DFT results

CH3N(C)CH2* dissociation into CH3NC* and CH2* on Mo(110) / RPBE//rev-vdW-DF2 (remark: not checked against measurements) / ΔE_rxn (species adsorbed separately): -0.89 eV
CCCHCHCCC* dissociation into CCHCHCC* and C2* on Ru(0001) / r²SCAN+rVV10//rev-vdW-DF2 (remark: not checked against measurements) / ΔE_rxn (species adsorbed separately): -0.19 eV